Calculated properties

Q: What does HSE06 on r²SCAN geometries give for an O atom (bonded to 1 In and 2 Ga; 2.53 Å from the defect) at an O vacancy (charge +2; the missing O was bonded to 2 In and 1 Ga; nearest metals In at 1.7 Å, Ga at 2.1 Å, In at 2.5 Å, Ga at 2.8 Å and Zn at 3.0 Å) in amorphous oxide with a metal composition of In:Ga:Zn = 2:3:1 (remark: such values missed their lab check; a learned potential made the glass; includes a lasting rearrangement of the glass)?
A: The NQCC C_Q for ¹⁷O is 6.98 MHz.

Task: estimate the HISS + transition-state theory with r²SCAN prefactors result for H at an interstitial site in amorphous In-Zn oxide (In:Zn = 2:1 at. ratio) (averaged across samples) (remark: a learned potential made the glass; the activation energy is too high, to judge by measurements).
Answer: log10 D (cm²/s) at 100 °C, q = +1 -19.4, log10 D (cm²/s) at 200 °C, q = +1 -15.5 and log10 D (cm²/s) at 300 °C, q = +1 -13.0

Task: estimate the PBEsol on HSE06 geometries result for the point defect Ag(Si) in zinc-blende SiGe (F4̄3m) (an ordered alloy, charge 0, spin 1/2, about Cs symmetry, nucleus: Si with 4 Ge at 2.37 to 2.41 Å, 2.37 Å from the atom with the most spin, mean of 2 alike) (remark: not the lowest state that a search found; not HSE06's ground state; may be spin-contaminated; sensitive to the k-mesh; rough, as it's sensitive to the k-mesh; the isotropic part lacks core polarization).
Answer: isotropic hyperfine interaction with the ²⁹Si nucleus -7.52 MHz and axial component b of the ²⁹Si hyperfine tensor (A∥ = a + 2b) -3.71 MHz

Task: estimate the rev-vdW-DF2 result for the band of the symmetric Ru-Si stretch of Si bonded to three Ru (one mode per cell) at the reacting site after the step SiH2* → SiH* + H* (earlier: SiH4 dissociates at its bond to H, then the fragment gives H to the face) on bare Ru(0001) (1.0 nm² cell) (remark: not checked against measurements; one H had left the Si atom beforehand, which the equation doesn't show; the product may have lower forms).
Answer: infrared intensity per cell for polarization perpendicular to the surface 0.2 km/mol

Task: estimate the HISS result for the point defect Se(O) in m-ZrO₂ (on O bonded to 3 Zr at 2.09 Å on average, magnetization 1 μB per cell at charge +1 and 0 μB per cell at charge 0) (remark: it has rearranged away from the named sites; one charge is never the lowest (negative U); such values missed their lab check).
Answer: reorganization energy in charge state +1, from the optimized geometry of charge state 0 1.08 eV, Huang–Rhys factor S for relaxation in charge state +1 from the geometry of charge state 0 32, accepting-mode phonon energy ħΩ for charge state +1, along the +1/0 configuration coordinate 28 meV, reorganization energy in charge state 0, from the optimized geometry of charge state +1 1.35 eV, Huang–Rhys factor S for relaxation in charge state 0 from the geometry of charge state +1 39 and accepting-mode phonon energy ħΩ for charge state 0, along the +1/0 configuration coordinate 30 meV

Task: estimate the harmonic transition-state theory on r²SCAN+rVV10//rev-vdW-DF2 result for the bond-breaking step that turns adsorbed SiCl₂F into adsorbed SiCl₂ plus fluorine adatom on Si/Ti-terminated Ti₅Si₃(0001) (remark: the same calculation in rev-vdW-DF2 missed its lab check on barriers; run without spin, with rev-vdW-DF2's change with spin added; the program warned about an electronic state; the barrier may be too low, as DFT didn't follow the whole path).
Answer: log₁₀ of the forward rate constant k_f (s⁻¹) at 200 °C 4.0, log₁₀ of the forward rate constant k_f (s⁻¹) at 300 °C 5.6, log₁₀ of the forward rate constant k_f (s⁻¹) at 400 °C 6.7 and log10 of the reverse rate coefficient in s⁻¹ per surface site at 300 °C, for unit coverages of the reacting species -4.2

Q: What does HSE give for Os on Sn's site in rutile SnO2 (P42/mnm) (charge +3, spin 1/2, about D2h symmetry, nucleus: O with 1 Os at 1.89 Å and 2 Sn at 2.18 to 2.23 Å, 1.89 Å from the atom with the most spin, mean of 4 alike)?
A: The PAW-sphere p spin population of the atom is 0.030 electrons.

Task: estimate the r²SCAN result for Ta on Hf's site next to Zr on Hf's site in monoclinic HfO2 (P21/c) (charge +1, atom: Zr with 7 O at 2.03 to 2.33 Å, part of the defect).
Answer: ground-state partial charge on zirconium from Bader analysis 2.66 e